Relaxed structures from a DFT study of interstitial O at the Σ5 (210)[001] symmetric tilt grain boundary in diamond-cubic Si

They can include metastable forms and reference structures, such as a clean host or a free molecule. Learned potentials proposed many of the starting structures, and made any amorphous part.

A periodic cell (OSi144), relaxed in r2SCAN:
145
Lattice="8.1664 6.0868 0 -8.1664 6.0868 0 0 0 29.2771" pbc="T T T"
Si -0.932 4.287 0.737
Si 4.507 4.278 0.746
Si 1.791 10.369 0.751
Si -7.719 6.162 1.088
Si -2.269 6.164 1.099
Si 3.175 6.163 1.1
Si 1.713 1.891 1.809
Si -0.997 7.964 1.856
Si 4.447 7.967 1.851
Si 0.347 3.648 2.557
Si -2.377 9.725 2.569
Si 3.075 9.73 2.573
Si -3.696 5.52 2.938
Si 1.747 5.515 2.94
Si 7.185 5.514 2.926
Si -5.062 7.337 3.571
Si 0.392 7.317 3.643
Si 5.836 7.32 3.635
Si -1.026 3.07 4.335
Si -3.751 9.131 4.345
Si 1.705 9.143 4.353
Si -2.377 4.927 4.827
Si 3.069 4.913 4.819
Si 0.339 11.005 4.801
Si -6.466 6.758 5.362
Si -0.982 6.713 5.476
Si 4.444 6.715 5.454
Si 0.359 2.462 6.116
Si -2.373 8.506 6.134
Si 3.096 8.53 6.137
Si -1.042 10.383 6.617
Si -3.76 4.334 6.652
Si 1.731 4.301 6.666
Si -5.13 6.168 7.171
Si 0.373 6.108 7.323
Si 5.782 6.112 7.296
Si -1.08 1.892 7.897
Si -3.72 7.89 7.976
Si 1.741 7.919 7.964
Si 0.322 9.753 8.416
Si -2.388 3.745 8.475
Si 3.112 3.679 8.481
Si -6.646 5.626 8.858
Si -0.956 5.49 9.173
Si 4.468 5.494 9.157
Si 0.243 1.286 9.718
Si -2.34 7.275 9.832
Si 3.1 7.298 9.811
O -5.668 5.452 10.135
Si -3.63 3.005 10.325
Si 1.738 3.027 10.265
Si -0.982 9.155 10.275
Si 0.441 4.862 10.996
Si 5.856 4.88 10.988
Si -4.766 4.798 11.31
Si 7.263 6.645 11.685
Si 1.79 6.674 11.691
Si -3.518 6.697 11.828
Si -2.28 2.422 12.105
Si 3.116 2.421 12.06
Si 0.421 8.565 12.057
Si -0.926 4.216 12.804
Si 4.471 4.212 12.775
Si 1.82 10.263 12.901
Si -7.641 6.001 13.54
Si 3.208 6.018 13.541
Si -2.114 6.05 13.626
Si 1.845 1.803 13.898
Si 4.56 7.887 13.913
Si -0.825 7.95 13.919
Si -2.691 9.292 14.639
Si 0.038 3.182 14.659
Si 2.767 9.25 14.743
Si -1.778 1.809 15.423
Si -4.493 7.904 15.412
Si 0.95 7.905 15.469
Si -3.149 6.034 15.794
Si 2.268 6.008 15.766
Si 7.723 6.014 15.755
Si 0.996 4.211 16.523
Si -1.731 10.31 16.512
Si -4.416 4.23 16.553
Si -3.061 2.45 17.249
Si 2.377 2.453 17.232
Si -0.364 8.551 17.262
Si -7.193 6.67 17.601
Si -1.754 6.679 17.637
Si 3.687 6.673 17.606
Si -5.84 4.873 18.313
Si -0.399 4.867 18.307
Si 5.043 4.872 18.299
Si -1.71 3.048 19.032
Si 3.727 3.053 19.021
Si 1.004 9.145 19.033
Si -0.356 1.184 19.483
Si -3.089 7.278 19.501
Si 2.357 7.276 19.484
Si -4.47 5.483 20.137
Si 0.976 5.481 20.128
Si 6.42 5.482 20.124
Si -3.116 3.669 20.804
Si 2.329 3.67 20.8
Si -0.395 9.76 20.808
Si 0.983 1.804 21.32
Si -1.741 7.895 21.33
Si 3.7 7.893 21.321
Si -5.82 6.089 21.971
Si -0.375 6.089 21.967
Si 5.069 6.09 21.962
Si -1.747 4.289 22.613
Si 3.699 4.289 22.611
Si 0.975 10.377 22.617
Si -0.402 2.421 23.124
Si -3.124 8.511 23.133
Si 2.318 8.509 23.129
Si -4.482 6.701 23.808
Si 0.962 6.7 23.808
Si 6.406 6.701 23.804
Si -3.104 4.904 24.445
Si 2.343 4.904 24.444
Si -0.381 10.992 24.446
Si 0.983 3.043 24.906
Si -1.737 9.13 24.913
Si 3.704 9.129 24.911
Si -5.872 7.308 25.623
Si -0.425 7.308 25.628
Si 5.019 7.309 25.624
Si -7.228 5.508 26.321
Si -1.786 5.508 26.322
Si 3.663 5.507 26.322
Si -0.389 3.635 26.682
Si -3.105 9.72 26.689
Si 2.337 9.724 26.69
Si -1.761 1.874 27.408
Si -4.482 7.96 27.4
Si 0.962 7.965 27.411
Si -3.212 6.161 28.161
Si 2.237 6.166 28.158
Si 7.674 6.155 28.154
Si -4.548 4.279 28.511
Si 0.893 4.29 28.495
Si -1.827 10.361 28.512
Si 2.699 2.909 29.242
Si -2.739 2.898 29.267
Si -0.016 8.983 29.273

A periodic cell (OSi144), relaxed in r2SCAN:
145
Lattice="8.1664 6.0868 0 -8.1664 6.0868 0 0 0 29.2771" pbc="T T T"
Si -0.015 8.967 -0.001
Si -0.926 4.257 0.753
Si 4.519 4.256 0.754
Si 1.798 10.347 0.752
Si -7.7 6.143 1.097
Si -2.258 6.142 1.101
Si 3.187 6.141 1.099
Si 4.464 7.942 1.848
Si 1.741 1.854 1.856
Si -0.982 7.941 1.857
Si 0.37 3.62 2.57
Si -2.353 9.706 2.572
Si 3.095 9.708 2.564
Si -3.671 5.49 2.942
Si 1.772 5.49 2.94
Si 7.22 5.489 2.936
Si -5.025 7.295 3.637
Si 0.42 7.295 3.635
Si 5.87 7.296 3.622
Si 1.738 9.117 4.342
Si -0.986 3.028 4.355
Si -3.709 9.114 4.357
Si -2.338 4.894 4.818
Si 3.103 4.893 4.816
Si 0.385 10.98 4.812
Si 4.495 6.687 5.439
Si -6.402 6.687 5.462
Si -0.956 6.688 5.461
Si 0.412 2.414 6.135
Si -2.31 8.5 6.136
Si 3.149 8.502 6.104
Si -0.958 10.364 6.648
Si -3.684 4.281 6.653
Si 1.758 4.28 6.654
Si -5.052 6.084 7.303
Si 0.393 6.085 7.301
Si 5.842 6.086 7.279
Si -0.962 1.8 7.945
Si -3.683 7.887 7.948
Si 1.785 7.886 7.904
Si 0.446 9.743 8.437
Si -2.305 3.669 8.463
Si 3.139 3.669 8.462
Si -6.392 5.475 9.147
Si -0.954 5.478 9.145
Si 4.505 5.48 9.116
Si 3.131 7.29 9.735
Si 0.394 1.192 9.781
Si -2.336 7.274 9.788
Si 1.744 3.058 10.243
Si -0.93 9.115 10.212
Si -3.687 3.057 10.252
Si 5.954 4.861 10.881
Si -5.019 4.862 10.978
Si 0.431 4.88 10.969
Si 1.795 6.701 11.588
Si -3.673 6.673 11.669
Si 7.242 6.684 11.665
Si -2.314 2.486 12.039
Si 3.095 2.46 12.03
Si 0.385 8.549 12.038
Si 4.576 4.182 12.616
Si -0.953 4.254 12.779
Si 1.753 10.311 12.774
Si 3.361 6.029 13.25
Si -7.681 6.042 13.525
Si -2.264 6.036 13.524
Si 1.798 1.864 13.876
Si -0.93 7.923 13.862
Si 4.557 7.93 13.852
O 2.708 5.411 14.632
Si -2.738 9.325 14.597
Si 2.708 9.256 14.633
Si -0.012 3.238 14.669
Si -1.82 1.836 15.404
Si 0.859 7.93 15.414
Si -4.548 7.95 15.39
Si -3.235 6.041 15.741
Si 7.68 6.036 15.741
Si 2.055 6.029 16.015
Si -4.503 4.224 16.492
Si -1.797 10.34 16.488
Si 0.84 4.182 16.65
Si -3.135 2.461 17.228
Si 2.321 2.459 17.236
Si -0.437 8.572 17.227
Si -7.244 6.672 17.597
Si -1.826 6.684 17.601
Si 3.621 6.701 17.677
Si -5.898 4.862 18.288
Si 4.984 4.879 18.297
Si -0.538 4.861 18.385
Si 3.671 3.058 19.023
Si 0.936 9.144 19.014
Si -1.821 3.028 19.054
Si -0.415 1.187 19.477
Si -3.145 7.279 19.485
Si 2.285 7.29 19.53
Si -4.525 5.475 20.119
Si 6.369 5.478 20.12
Si 0.91 5.48 20.15
Si -3.197 3.656 20.829
Si 2.276 3.669 20.804
Si -0.447 9.756 20.803
Si 0.931 1.8 21.317
Si -1.789 7.886 21.321
Si 3.63 7.886 21.363
Si -5.866 6.083 21.962
Si -0.427 6.086 21.987
Si 5.022 6.085 21.964
Si -1.794 4.277 22.618
Si 3.657 4.28 22.612
Si 0.933 10.368 22.613
Si -0.442 2.413 23.13
Si -3.163 8.501 23.131
Si 2.266 8.502 23.162
Si -4.517 6.687 23.804
Si 0.919 6.687 23.826
Si 6.37 6.689 23.805
Si 2.311 4.893 24.45
Si -0.414 10.981 24.448
Si -3.137 4.893 24.454
Si 0.957 3.027 24.909
Si -1.766 9.115 24.911
Si 3.676 9.117 24.924
Si -5.893 7.295 25.629
Si -0.456 7.296 25.644
Si 4.994 7.295 25.631
Si -7.247 5.491 26.323
Si -1.806 5.489 26.33
Si 3.643 5.49 26.326
Si -0.399 3.619 26.693
Si -3.122 9.707 26.696
Si 2.319 9.708 26.702
Si -1.77 1.854 27.409
Si -4.493 7.941 27.41
Si 0.95 7.942 27.418
Si -3.219 6.143 28.169
Si 2.227 6.141 28.166
Si 7.672 6.142 28.165
Si -4.55 4.26 28.514
Si 0.895 4.256 28.512
Si -1.826 10.344 28.513
Si -2.738 2.88 29.266
Si 2.707 2.878 29.271

A periodic cell (OSi144), relaxed in r2SCAN:
145
Lattice="8.1664 6.0868 0 -8.1664 6.0868 0 0 0 29.2771" pbc="T T T"
Si -2.748 2.881 -0.001
Si -0.94 4.263 0.756
Si 4.504 4.263 0.752
Si 1.779 10.353 0.751
Si -7.723 6.147 1.104
Si -2.28 6.144 1.102
Si 3.168 6.144 1.104
Si -1.009 7.948 1.848
Si 1.718 1.86 1.857
Si 4.438 7.948 1.858
Si 0.345 3.623 2.577
Si -2.379 9.71 2.573
Si 3.062 9.712 2.567
Si -3.705 5.495 2.942
Si 1.743 5.496 2.943
Si 7.182 5.499 2.941
Si -5.058 7.3 3.641
Si 0.379 7.298 3.626
Si 5.828 7.301 3.642
Si 1.685 9.124 4.335
Si -1.022 3.035 4.358
Si -3.745 9.123 4.355
Si -2.383 4.896 4.82
Si 3.066 4.9 4.824
Si 0.338 10.99 4.817
Si -1.005 6.699 5.447
Si -6.446 6.697 5.462
Si 4.443 6.699 5.466
Si 0.367 2.422 6.142
Si -2.355 8.51 6.137
Si 3.067 8.508 6.109
Si -3.756 4.277 6.638
Si 1.71 4.292 6.657
Si -1.014 10.382 6.653
Si -5.103 6.09 7.302
Si 0.333 6.095 7.285
Si 5.789 6.097 7.312
Si -3.742 7.902 7.943
Si 1.693 7.913 7.919
Si -1.003 1.81 7.958
Si -2.395 3.654 8.446
Si 3.087 3.685 8.468
Si 0.356 9.775 8.467
Si -1.071 5.478 9.073
Si 4.427 5.507 9.149
Si -6.436 5.484 9.151
Si 3.052 7.314 9.741
Si 0.362 1.2 9.794
Si -2.4 7.293 9.779
Si -1.085 9.195 10.225
Si -3.742 3.06 10.274
Si 1.708 3.076 10.259
Si 0.288 4.858 10.865
Si -5.056 4.885 10.985
Si 5.807 4.921 10.978
Si 1.522 6.75 11.434
Si -3.704 6.698 11.675
Si 7.218 6.681 11.678
Si 0.264 8.631 12.003
Si -2.356 2.45 12.053
Si 3.075 2.5 12.06
Si -0.991 4.232 12.751
Si 4.539 4.179 12.818
Si 1.73 10.306 12.773
O 2.12 6.274 12.884
Si -7.692 6.038 13.535
Si -2.269 6.025 13.513
Si 3.412 5.935 13.837
Si 1.811 1.84 13.886
Si -0.87 7.859 13.884
Si 4.607 7.928 13.935
Si 0.035 3.262 14.634
Si 2.733 9.264 14.624
Si -2.659 9.232 14.663
Si -1.754 1.889 15.44
Si -4.524 7.908 15.406
Si 0.964 7.851 15.404
Si -3.198 6.016 15.746
Si 7.698 6.048 15.755
Si 2.334 6.013 15.941
Si -4.479 4.215 16.498
Si 0.991 4.224 16.547
Si -1.726 10.317 16.512
Si 2.355 2.448 17.236
Si -0.344 8.54 17.209
Si -3.082 2.483 17.253
Si -7.215 6.67 17.606
Si -1.77 6.681 17.589
Si 3.719 6.699 17.721
Si -5.862 4.864 18.294
Si -0.419 4.88 18.311
Si 5.055 4.858 18.322
Si 3.713 3.049 19.021
Si -1.732 3.066 19.04
Si 0.991 9.132 19.018
Si -0.378 1.191 19.484
Si -3.097 7.272 19.476
Si 2.351 7.29 19.544
Si -4.483 5.478 20.12
Si 0.963 5.483 20.136
Si 6.421 5.475 20.142
Si -3.132 3.672 20.817
Si 2.315 3.666 20.802
Si -0.398 9.748 20.805
Si 0.966 1.802 21.323
Si -1.755 7.886 21.319
Si 3.694 7.899 21.364
Si -5.832 6.083 21.962
Si -0.388 6.085 21.973
Si 5.06 6.083 21.975
Si -1.758 4.286 22.623
Si 3.685 4.281 22.614
Si 0.969 10.367 22.617
Si -0.416 2.415 23.132
Si -3.137 8.5 23.129
Si 2.309 8.506 23.159
Si -4.494 6.691 23.807
Si 0.95 6.692 23.816
Si 6.397 6.69 23.815
Si 2.329 4.893 24.449
Si -0.39 10.979 24.449
Si -3.115 4.896 24.454
Si 0.971 3.03 24.915
Si -1.75 9.117 24.913
Si 3.698 9.121 24.931
Si -5.881 7.295 25.629
Si -0.438 7.296 25.634
Si 5.009 7.295 25.636
Si -7.236 5.493 26.328
Si -1.793 5.495 26.331
Si 3.65 5.493 26.328
Si -0.396 3.62 26.696
Si -3.118 9.707 26.693
Si 2.328 9.709 26.704
Si -1.77 1.859 27.418
Si -4.492 7.945 27.413
Si 0.953 7.945 27.415
Si -3.22 6.144 28.166
Si 2.224 6.143 28.166
Si 7.669 6.145 28.166
Si -4.556 4.264 28.52
Si 0.887 4.261 28.517
Si -1.835 10.35 28.513
Si 2.696 2.88 29.273
Si -0.027 8.97 29.271
